Computed values

| Crystal | System | Method | Remark | Lower limit of log10 of the uptake-rate ratio Cu(111)/SiOCH at 150 °C | Lower limit of log10 of the uptake-rate ratio Cu(111)/SiOCH at 250 °C | Lower limit of log10 of the uptake-rate ratio Cu(111)/SiOCH at 350 °C | Upper bound of log_10(r_Cu(111)/r_SiOCH), r = uptake rate, at 150 °C | Upper bound of log_10(r_Cu(111)/r_SiOCH), r = uptake rate, at 250 °C | Upper bound of log_10(r_Cu(111)/r_SiOCH), r = uptake rate, at 350 °C |
|---|---|---|---|---|---|---|---|---|---|
| bare Cu(111) vs. methylated a-SiO2 as a SiOCH model (2.8 nm⁻² Si-CH3, 1.4 nm⁻² OH) | initial uptake of bis(ethylcyclopentadienyl)ruthenium after the inhibitor benzenethiol (100 Pa; a full layer wherever it stays), precursor pressure of 10 Pa | transition-state theory on r2SCAN+rVV10 (no better than guessing on published processes) | this method missed its lab check on sticking probabilities; first steps on ideal surfaces, not a film's selectivity; one patch of a glass that a learned potential made; the limits are for a further step that takes 1 s or no time; the slab may have a lower form; this approach missed its lab check on selectivity; uptake on Cu(111) is rough; uptake on SiOCH may be too high | -26.9 | -19.2 | -16.8 | -14.5 | -12.4 | -11.1 |